When a random solid solution of AgAl0.75Ga0.25Se2 in I-42d, No. 122 is calculated with DFT-HSE06, the theoretical bandgap is 2.04 eV.

When a nickel atom occupying a zirconium lattice site in ZrO2 in Pca21, No. 29 is calculated with DFT-HSE06, the (-/2+) transition level above the valence band is 1.12 eV, the (-/2+) transition level below the conduction band is 4.39 eV, the (2-/-) double acceptor level above the valence band is 1.27 eV, the (2-/-) double acceptor level below the conduction band is 4.24 eV, the (3-/2-) triple acceptor level above the valence band is 5.07 eV and the (3-/2-) triple acceptor level below the conduction band is 0.44 eV.

When Cu in dilute solid solution in MnP-type NiSi is calculated with DFT-r2SCAN (remark: it replaces Ni; with a chemical potential of -0.85 eV for the replaced atom), the enthalpy of dissolution of the solute from its elemental form is 0.52 eV.

When the BaZr(BO3)2(10-14) surface in R-3c, No. 167 (terminated by O over B, O, O and BaZr) is calculated with DFT-r2SCAN, the unoccupied surface-state depth (Ec − Ess) is 0.29 eV and the average surface stress (fxx + fyy)/2 (positive in tension) is 0.8 N/m.

We ran DFT-r2SCAN on a neutral oxygen-site vacancy in Bi7Ta3O18 in P1, No. 1 (1a site (0.74, 0.53, 0.06), O-rich conditions) and found that its energy of formation with atoms fixed at their unrelaxed positions is 3.45 eV and its change in net magnetic moment is 0.0 Bohr magnetons.

When the Pr2Ni5B4(1 1 0) surface in C2/m, No. 12 (terminated by B over Ni) is calculated with DFT-r2SCAN, the average surface stress (fxx + fyy)/2 (positive in tension) is 2.2 N/m.

We ran r²SCAN with HSE06 band edges on a phosphorus atom occupying a sulfur lattice site in HfS2 in Fd-3m, No. 227 (Δμ at the growth limit of lowest defect ΔHf) (remark: further charges may be stable) and found that its defect formation energy of the +3 charge state for EF at the valence band edge is -0.49 eV, its defect formation energy of the +2 charge state for EF at the valence band edge is 0.64 eV, its defect formation energy of the +1 charge state for EF at the valence band edge is 1.19 eV, its defect formation energy of the 0 charge state for EF at the valence band edge is 1.78 eV and its defect formation energy of the -1 charge state for EF at the valence band edge is 2.51 eV.

When the Sc5As4Te(0 0 1) surface in Immm, No. 71 (terminated by half a layer of ScTe over As) is calculated with DFT-r2SCAN, the shift of the outer Sc atoms toward the vacuum, relative to the slab midplane is -0.44 Å and the shift of the outer Te atoms toward the vacuum, relative to the slab midplane is 0.22 Å.

We ran r²SCAN+U+rVV10 on V3TeBr4Cl3 in P1 and found that its E_f is -1.07 eV per atom.

When a defect pair of an indium-site vacancy and a carbon atom occupying a phosphorus lattice site in zinc-blende InP is calculated with DFT-HSE06 (remark: C_P–v_In(0) can rearrange into a lower defect; C_P–v_In can rearrange into a lower defect; v_In can rearrange into a lower defect), the binding energy (> 0 is attractive) for EF at midgap is 1.12 eV.

When MgIn2SnAs4 in I-42m, No. 121 is calculated with r²SCAN+rVV10 with HSE06 band edges, the p-type pinning energy E_pin(p) − E_VBM is 0.53 eV and the EC − EF at the n-type dopability limit is -0.19 eV.

We ran r²SCAN with HSE06 band edges on a beryllium atom occupying an indium lattice site in ZnInGaO4 in R3m, No. 160 (remark: further charges may be stable) and found that its ZPL (e⁻ capture at q = 0) is 2.03 eV, its E_rel (e⁻ capture at q = 0) is 1.00 eV, its mean phonon energy Eph for capture of an electron by the 0 charge state is 51 meV, its lower bound on the Huang–Rhys factor S for electron capture in charge state 0 is 19.6, its classical barrier for nonradiative electron capture in the 0 charge state is 0.26 eV and its emission peak energy for radiative electron capture in charge state 0 is 1.03 eV.

When chromium at an interstitial site in C in Fd-3m, No. 227 (Δμ at the growth limit of lowest defect ΔHf) is calculated with r²SCAN with HSE06 band edges, the energy of defect formation with the Fermi level at the gap centre is 15.42 eV.

We ran r²SCAN with HSE06 band edges on interstitial erbium in Er2Ge2O7 in P41212, No. 92 (remark: 4f levels left out) and found that its (+/3+) transition level above the valence band is 3.45 eV and its (+/3+) transition level below the conduction band is 2.32 eV.

When a bismuth antisite on the rubidium site in RbBiCr4O14 in P21/c, No. 14 is calculated with DFT-HSE06, the (+/2+) double donor level above the valence band is 2.12 eV and the (+/2+) double donor level below the conduction band is 1.31 eV.

We ran r²SCAN with HSE06 band edges on a boron-site vacancy in Ba2Sc2(B2O5)(BO3)2 in C2/c, No. 15 (Wyckoff position 8f (0.05, 0.33, 0.91), at the chemical potential limit most favorable to the defect) and found that its defect formation energy of the +2 charge state for EF at the valence band edge is 1.22 eV, its defect formation energy of the +1 charge state for EF at the valence band edge is 1.77 eV, its defect formation energy of the 0 charge state for EF at the valence band edge is 3.26 eV, its defect formation energy of the -1 charge state for EF at the valence band edge is 5.46 eV, its defect formation energy of the -2 charge state for EF at the valence band edge is 8.41 eV and its defect formation energy of the -3 charge state for EF at the valence band edge is 10.96 eV.